DFT results

DFT (r2SCAN) predicts that a Ga atom (bonded to 4 O; 3.77 Å from the defect) at an O vacancy holding one H (charge +1; as H on metal; the missing O was bonded to 4 In; nearest metals In at 2.0 Å, In at 2.2 Å, In at 2.4 Å, In at 2.6 Å and In at 3.3 Å) in amorphous indium-gallium oxide (3:1 In:Ga) (remark: such values missed their lab check; a learned potential made the glass) has a quadrupole coupling C_Q of ⁷¹Ga of -26.8 MHz and a field-gradient asymmetry η of 0.78.
r2SCAN+rVV10 gives the band of the antisymmetric Mo-Cl stretch of Cl bonded to Mo and W (one mode per cell) at the reacting site after the step MoCl5 → MoCl4* + Cl* on uncovered (110) face of tungsten (1.1 nm² supercell) (remark: the product may have lower forms) a mean length of the stretching bonds of 2.439 Å and a Cartesian force constant between the bond's two atoms (along the bond) of 6.1 eV/Å².
DFT (r2SCAN) gives a non-defective Al-O bond near the Al2SiO5-on-GaN(0001) interface (1.4 Å into the amorphous Al2SiO5 from interface 1, the Ga face, (0001), of GaN against Al2SiO5, total charge 0, reaction: among the atoms of Al-O + HF, a step that breaks O-H, O-Al, O-Al, Al-F, Al-O and Al-F and forms O-H, Al-O, Al-F and Al-O) (remark: one path at one site in one model; a more direct path may be much lower; an end point may not be fully relaxed; more than one step, with one saddle converged; the path dips below its end; only H's modes are counted; not checked against measurements) a zero-point correction to the forward barrier (with hydrogen) of -0.151 eV, a zero-point correction to the forward barrier (with deuterium) of -0.107 eV, a zero-point correction to the reverse barrier (with hydrogen) of -0.128 eV, a zero-point correction to the reverse barrier (with deuterium) of -0.091 eV, a zero-point correction to the reaction energy (with hydrogen) of -0.023 eV and a zero-point correction to the reaction energy (with deuterium) of -0.016 eV.
HISS gives near-interface C_Si in the Si3N4/Si(001) system (in the silicon, 3.8 Å away from interface 1) (remark: one site in one model; shallow levels aren't counted) a stable charge across the gap of Si of 0.00 e.
PBEsol on HSE06 geometries predicts that an O dangling bond (backed by one Ge) (charge -1; 4.4 Å into the amorphous GeO2 from the interface; nearest its centre are O at 0.0 Å, Ge at 1.7 Å and Ge at 1.9 Å) in a stack of GeO2 on (001) germanium (model 2) (remark: atoms' shifts narrowly missed their lab check; one small model of the interface) has an initial-state O 1s binding-energy shift caused by the defect (one atom 3.6 Å from the defect's centre) of -1.36 eV, an initial-state Ge 2p binding-energy shift caused by the defect (one atom 3.6 Å from the defect's centre, the lower in value of 2 sorts there) of -0.43 eV and an initial-state Ge 2p binding-energy shift caused by the defect (one atom 3.6 Å from the defect's centre, the higher in value of 2 sorts there) of -0.34 eV.
DFT-PBEsol gives the band of the symmetric C-H stretch of CH3 bonded to Si (the higher in wavenumber of 2 such; 2 modes per cell) at the reacting site after the step O-H* + HfCl4 → O-HfCl3* + HCl on α-cristobalite SiO2(101) surface with 2.4 trimethylsiloxy and 2.4 OH groups per nm² (1.6 nm² supercell) (remark: not checked against measurements; one of several forms of this termination; the product may have lower forms; rough, from few k-points) an infrared intensity (per cell, summed over both in-plane directions) of 5.5 km/mol.
LDA on r2SCAN+rVV10 geometries predicts that a shorted capacitor of tetragonal (P4mm) BaTiO3 (001) between Pt(001) electrodes (17 cation planes thick, ending in BaO, fcc Pt strained to fit the film, abrupt single-domain model, with Sr in place of all the outermost cations at its top interface) (remark: not checked against measurements; such voltages were far off in lab checks, mostly with the wrong sign) has a built-in voltage (top electron barrier minus bottom, at zero displacement field) of -0.17 V.
ωB97M-V/SMD//B3LYP-D4 predicts that the first intermediate in the aqueous cleavage of the Ti-O bond of TiF3-OSi(OH)3 (a cluster model of a silicate of Ti) by H3PO4 (3 further explicit waters, etchant at 1 mol/L, a path on which the metal first binds the new group; at this point: with the bond whole and a new group other than water on the metal) has a Ti-O Wiberg bond order (bond to the leaving group) of 0.97, an intrinsic atomic orbital charge on the central Ti of 1.59 e and an intrinsic atomic orbital charge on the leaving O of -0.85 e.
r2SCAN+rVV10 gives a t-HfO2 (112) slab in vacuum (P42/nmc, 8 cation layers) (indexed in a 3.6 × 3.6 × 5.2 Å basis, double-sided H2O adsorption, 2 per side per 36 Å² cell) (remark: this method missed its lab check; the bare film is only metastable; it may have no barrier to the lower form; only metastable) an energy change from the bare film (per H2O taken up, negative if favorable) of -2.136 eV.
ωB97M-V//ωB97X-D3(BJ) gives the gas-phase dissociation ScCp2(SiH3)⁻ → ScCp(SiH3)⁻ + Cp (remark: not checked against measurements; a ground state's spin is unsure) a dissociation energy at 0 K of 4.58 eV.
ωB97M-V/C-PCM//B3LYP-D4 gives the aqueous cleavage of the Al-N bond of AlF2(H2O)-NHAl(OH)2(H2O) (a cluster model of AlN) by H2O2 (keeping its O-O bond) (3 additional explicit waters, etchant concentration 1 mol/L, via initial coordination of the entering group to the metal) (remark: this method missed its lab check; includes the metal's uptake of water; the metal may hold too few waters; forms with a further bridge, which can be much lower, were left out) a Gibbs energy of the reactant complex relative to the separated reactants (25 °C) of -25.3 kJ/mol, a Gibbs energy of the first transition state relative to the separated reactants (Al-O forms, 25 °C) of 11.5 kJ/mol, a Gibbs energy of the intermediate relative to the separated reactants (with the bond whole and a new group other than water on the metal, 25 °C) of -20.4 kJ/mol, a Gibbs energy of the second transition state relative to the separated reactants (Al-N breaks and H transfer, 25 °C) of 37.3 kJ/mol and a Gibbs energy of the product complex relative to the separated reactants (25 °C) of -62.9 kJ/mol.
hybrid DFT (HSE06) predicts that a N substitutional on O paired with a F substitutional on O (N_{O}–F_{O}) in zircon (ZrSiO4) (charge +1, spin 1/2, about Cs symmetry, nucleus: O with 1 Si at 1.63 Å and 2 Zr at 2.12 to 2.33 Å, 2.99 Å from the atom with the most spin, mean of 2 alike) has a net p spin on the atom (in its PAW sphere) of 0.009 electrons.
HSE06-D3(BJ)//r2SCAN+rVV10 predicts that the etch step (*N)2SiF2 + FNO(g) → (*N)SiF3 + *N(NO) (FNO breaking the Si-N back bond; once the site has reacted with 1 HF; the site also has a dative bond to *NH2) on F/NH-terminated β-Si3N4(0001) (6.0 F/nm², 6.0 NH/nm²) (1.50 nm² supercell) (remark: r2SCAN+rVV10 missed its lab check on barriers; a lower path may exist) has an activation barrier (from the adsorbed state) of 0.63 eV, a transition-state energy (relative to the separated reactants) of 0.39 eV, a reverse barrier of 0.13 eV and an overall barrier (largest rise from any state to a later one) of 0.63 eV.
rev-vdW-DF2 gives Mo((CH3)3CN)2(N(CH3)2)2 adsorbed on Mo(321) precovered with 3.0 N(CH3)2 per nm² (1.67 nm² surface supercell) (remark: this method missed its lab check on clean surfaces; the program warned about an electronic state; an adsorbed state may be short-lived) an adsorption energy (negative if bound) of -0.59 eV.
harmonic transition-state theory on r2SCAN+rVV10//rev-vdW-DF2 predicts that the HCl* dissociation step to Cl* + H* on NiSi(111), Ni/Si termination, 6.9 Cl per nm² precoverage (1.16 nm² surface supercell) (remark: the same calculation in rev-vdW-DF2 missed its lab check on clean surfaces' barriers) has a log10 of the forward rate constant in s⁻¹ (200 °C) of 6.1, a log10 of the forward rate constant in s⁻¹ (300 °C) of 7.1, a log10 of the forward rate constant in s⁻¹ (400 °C) of 7.8 and a log10 of the reaction probability per collision from the gas (300 °C, if the layer doesn't block it) of -4.8.
hybrid DFT (HSE06) gives an Ag substitutional on Si (Ag_{Si}) in 4H-SiC (4H polytype, charge -1, spin 1, on the hexagonal site of Si, about C3v symmetry, nucleus: Si with 4 C at 1.84 to 1.90 Å, 1.84 Å from the atom with the most spin, mean of 6 alike) a net spin on the atom (in its Voronoi cell) of 0.014 electrons, a net s spin on the atom (in its PAW sphere) of -0.002 electrons, a net p spin on the atom (in its PAW sphere) of -0.004 electrons and a net d spin on the atom (in its PAW sphere) of 0.010 electrons.